DFT results

Pt5Se8Te2 in P3m1, Pt_Te^{0} (site 1 of 2), 45-atom cell | r2SCAN+D3(BJ) | mean outward shift of the defect site's first shell of neighbours -0.149 Å | largest shift of a host atom 0.296 Å
Zr2Ta3WC6 in P-3m1, neutral Zr vacancy, 36-atom cell | DFT (r2SCAN) | mean outward shift of the defect site's first shell of neighbours 0.073 Å
NaKGeO3 in Pna2_1, V_Ge^{0}, 48-atom cell | DFT (r2SCAN) | mean outward shift of the defect site's first shell of neighbours -0.297 Å | largest shift of a host atom 1.813 Å
Ni8Sn2Sb in Immm, neutral Ni vacancy (10-fold site), 33-atom cell | DFT (r2SCAN) | mean outward shift of the defect site's first shell of neighbours -0.021 Å | largest shift of a host atom 0.123 Å
Al3Ga5As6Sb2 in Pm, Ga_Sb^{0} (next to 1 Al and 3 Ga), 32-atom cell | DFT (PBEsol) | mean outward shift of the defect site's first shell of neighbours -0.116 Å | largest shift of a host atom 0.155 Å
La8SnBi3Te4 (lanthanum tin bismuth telluride) in R-3m, V_Te^{0} (site 2 of 2), 32-atom cell | DFT (r2SCAN) | mean outward shift of the defect site's first shell of neighbours -0.019 Å | largest shift of a host atom 0.059 Å
InAl9Sb10 in P1, neutral Sb vacancy (site 3 of 10), 40-atom cell | DFT (r2SCAN) | mean outward shift of the defect site's first shell of neighbours -0.218 Å | largest shift of a host atom 0.719 Å
CdTl2GeSe4 in I-42m, V_Tl^{0}, 32-atom cell | DFT (r2SCAN) | mean outward shift of the defect site's first shell of neighbours -0.087 Å | largest shift of a host atom 0.490 Å
Al2Ga2AsSb3 in Pm, Sb_As^{0} (next to 1 Al and 3 Ga), 32-atom cell | DFT (r2SCAN) | mean outward shift of the defect site's first shell of neighbours 0.129 Å | largest shift of a host atom 0.155 Å
In4HgSe3 (indium mercury selenide) in Pmn2_1, V_In^{0} (site 1 of 3), 32-atom cell | DFT (PBEsol) | mean outward shift of the defect site's first shell of neighbours 0.063 Å | largest shift of a host atom 0.236 Å
Cs2PdH2 (cesium palladium hydride) in I4/mmm, V_Cs^{0}, 25-atom cell | DFT (r2SCAN) | mean outward shift of the defect site's first shell of neighbours 0.110 Å | largest shift of a host atom 1.760 Å
Fr2AgF6 (francium silver fluoride) in Fm-3m, V_Fr^{0}, 36-atom cell | DFT (r2SCAN) | mean outward shift of the defect site's first shell of neighbours 0.102 Å | largest shift of a host atom 0.116 Å
Tl2Cu2GeTe4 in Fmm2, neutral Tl-on-Te antisite (site 2 of 2), 36-atom cell | DFT (r2SCAN) | mean outward shift of the defect site's first shell of neighbours 0.155 Å | largest shift of a host atom 0.312 Å
ScInSe2 in R-3m, neutral In-on-Sc antisite, 28-atom cell | DFT (r2SCAN) | mean outward shift of the defect site's first shell of neighbours 0.041 Å | largest shift of a host atom 0.058 Å
CrZnPO5 in P-1, V_O^{0} (site 1 of 3), 32-atom cell | DFT (r2SCAN) | mean outward shift of the defect site's first shell of neighbours -0.134 Å | largest shift of a host atom 0.307 Å
intermetallic MnFe2PtNi12 in I4/mmm, V_Fe^{0}, 32-atom cell | DFT (r2SCAN) | mean outward shift of the defect site's first shell of neighbours -0.025 Å | largest shift of a host atom 0.038 Å
CuCoNiO4 in Imma, neutral Co vacancy, 28-atom cell | DFT (r2SCAN) | mean outward shift of the defect site's first shell of neighbours 0.148 Å | largest shift of a host atom 0.205 Å
VMoPt4Si6 (vanadium molybdenum platinum silicide) in Pm, v_Si^{0} (site 1 of 6), 24-atom cell | DFT (r2SCAN) | mean outward shift of the defect site's first shell of neighbours -0.010 Å | largest shift of a host atom 0.272 Å
ScGaAlN3 (scandium gallium aluminum nitride) in Cmc2_1, V_N^{0} (next to 2 Al and 2 Ga), 24-atom cell | DFT (r2SCAN) | mean outward shift of the defect site's first shell of neighbours -0.026 Å | largest shift of a host atom 0.091 Å
Pb2CdSSe2 in I4mm, neutral S vacancy, 30-atom cell | DFT (r2SCAN) | mean outward shift of the defect site's first shell of neighbours -0.145 Å | largest shift of a host atom 1.034 Å
Sc3C (scandium carbide) in R-3m, V_Sc^{0} (3-fold site), 36-atom cell | DFT (r2SCAN) | mean outward shift of the defect site's first shell of neighbours 0.200 Å | largest shift of a host atom 0.207 Å
intermetallic TiPdZnAl in F-43m, Pd_Zn^{0}, 32-atom cell | DFT (r2SCAN) | mean outward shift of the defect site's first shell of neighbours -0.011 Å | largest shift of a host atom 0.040 Å
CsBC4N4 in I41/a, neutral Cs vacancy, 40-atom cell | DFT (r2SCAN) | mean outward shift of the defect site's first shell of neighbours 0.173 Å | largest shift of a host atom 0.282 Å
Cd3ZnS3Te in P1, neutral Zn vacancy (next to 4 S), 32-atom cell | DFT (r2SCAN) | mean outward shift of the defect site's first shell of neighbours 0.056 Å | largest shift of a host atom 0.155 Å